DFT results

1. Ti2Ga (space group I4/mmm), neutral Ga-on-Ti antisite, 27-atom cell, Ga-rich: DFT (r2SCAN) formation energy -0.57 eV
2. hexagonal HfScN₂ (space group #194), neutral N monovacancy, 32-atom cell, μi = μi(pure element): hybrid DFT (HSE06) (remark: doubtful: it includes the strain energy of another functional's geometry) formation energy 3.81 eV